Calculated properties

amorphous InGaZnO4 with one O atom replaced by N, parent site O, CN = 3: Ga (1.83 Å), Zn (1.93 Å), Zn (1.96 Å); HISS (remark: a learned potential made the glass; not checked against measurements, and a related check on crystals missed; a single hole may be bound too weakly; one site in one model; includes a lasting rearrangement of the glass); (0/+) donor level below the conduction band 2.10 eV; (0/+) donor level above the valence band 1.40 eV
interstitial hydrogen in amorphous indium gallium zinc oxide (In:Ga:Zn = 2:2:1), sample #3, 168 atoms; HSE06 (remark: a learned potential made the glass; not checked against measurements; the RPA puts such levels lower in energy); thermodynamic transition level (+1/-1) below E_C (most favorable site per charge state, only hydride configurations at q = -1) -0.94 eV; depth of the thermodynamic transition level ε(+1/-1) below the CBM, using the most stable site for each charge -0.44 eV
N_O in amorphous In-Ga-Zn-O (In:Ga:Zn = 1:3:2), O site, first coordination shell in the undefected structure: 2 Ga (1.82, 1.83 Å) + 1 Zn (1.99 Å); HISS (remark: a learned potential made the glass; not checked against measurements, and a related check on crystals missed; one site in one model); (-/+) transition level below the conduction band 1.72 eV; (-/+) transition level above the valence band 2.11 eV
N_O defect in a-Ga-Zn-O (Ga/Zn = 5/1), at the oxygen site whose three bonds to gallium measured 1.82, 1.84 and 1.95 Å before defect formation; DD-PBE0 (remark: a learned potential made the glass; not checked against measurements, and a related check on crystals missed; a single hole may be bound too weakly; one site in one model; may include the glass's own relaxation); (-/0) acceptor level below the conduction band 1.72 eV; (-/0) acceptor level above the valence band 2.93 eV
F_O defect in a-In-Zn-O (In/Zn = 1/3), at the oxygen position bound to zinc at 1.96, 1.96 and 1.99 Å and to indium at 2.18 Å before defect formation; r2SCAN (remark: a learned potential made the glass; not checked against measurements; one site in one model; may include the glass's own relaxation; in a larger cell the conduction band may take its electrons); (-/+) transition level below the conduction band -1.76 eV
an O vacancy in amorphous In-Ga-Zn oxide (In:Ga:Zn = 1:4:1), 174-atom sample no. 8; DD-PBE0 (remark: a learned potential made the glass; not checked against measurements); depth of the thermodynamic transition level ε(+2/0) below the CBM, using the most stable site for each charge 0.56 eV
N_O defect in a-In-Ga-O (In/Ga = 1/5), O site, first coordination shell in the undefected structure: 2 Ga (1.82, 1.85 Å) + 1 In (2.13 Å); DD-PBE0 (remark: a learned potential made the glass; not checked against measurements, and a related check on crystals missed; a single hole may be bound too weakly; one site in one model); (0/+) donor level below the conduction band 2.14 eV; (-/0) acceptor level below the conduction band 1.55 eV; (0/+) donor level above the valence band 2.09 eV; (-/0) acceptor level above the valence band 2.68 eV
N on O's site in amorphous Ga-Zn oxide (Ga:Zn = 2:1), at an O site originally bonded to Ga at 1.89 Å, Ga at 1.93 Å, Ga at 1.96 Å; HSE06 (relaxed in HSE06) (remark: a learned potential made the glass; not checked against measurements, and a related check on crystals missed; the RPA puts such levels lower in energy; one site in one model; includes a lasting rearrangement of the glass); (-/+) transition level below the conduction band 1.50 eV
N_O in amorphous In-Ga-Zn-O (In:Ga:Zn = 1:1:2), O site, first coordination shell in the undefected structure: 2 Ga (1.79, 1.85 Å) + 1 Zn (1.94 Å); DD-PBE0 (remark: a learned potential made the glass; not checked against measurements, and a related check on crystals missed; a single hole may be bound too weakly; one site in one model); (0/+) donor level below the conduction band 1.12 eV; (-/0) acceptor level below the conduction band 1.50 eV; (0/+) donor level above the valence band 2.39 eV; (-/0) acceptor level above the valence band 2.00 eV
interstitial hydrogen in amorphous gallium zinc oxide (Ga:Zn = 1:1), sample #7, 162 atoms; HISS (remark: a learned potential made the glass; not checked against measurements); thermodynamic transition level (+1/-1) below E_C (most favorable site per charge state, only hydride configurations at q = -1) 0.15 eV; depth of the thermodynamic transition level ε(+1/-1) below the CBM, using the most stable site for each charge 0.15 eV
O_i in amorphous Ga2O3, where at net charge 0 the defect is a peroxide dumbbell, its two O ends bound to Ga at 1.97/2.01 Å and 1.88/2.12 Å respectively; HISS (remark: a learned potential made the glass; not checked against measurements, and a related check on crystals missed; a single hole may be bound too weakly; one site in one model); (-/0) acceptor level below the conduction band 1.88 eV; (2-/-) double acceptor level below the conduction band 2.78 eV; (-/0) acceptor level above the valence band 2.85 eV; (2-/-) double acceptor level above the valence band 1.95 eV
interstitial O2 in amorphous In-Zn-O (In:Zn = 1:2), mean over sites beside voids; r2SCAN (remark: a learned potential made the glass; not checked against measurements, and a related check on crystals missed); (2-/0) transition level below the conduction band 0.30 eV; (-/0) acceptor level below the conduction band 0.47 eV; (2-/-) double acceptor level below the conduction band 0.15 eV